Simulation summary

## strontium iron oxide (Sr4Fe4O11) (I4/mmm)
r²SCAN+U results
formation energy from the elements: -2.32 eV/atom

## LiFe(CN2)2 (Pnnm)
r²SCAN results
formation energy from the elements: -0.21 eV/atom

## Sr2Bi intermetallic (I4/mmm)
GGA-PBE results
formation energy from the elements: -0.77 eV/atom

## magnesium chloride (MgCl2) (Fm-3m)
vdW-DF-cx results
formation energy from the elements: -1.75 eV/atom
expt.: MgCl2 (chloromagnesite, R-3m): formation enthalpy -153.28 kcal/mol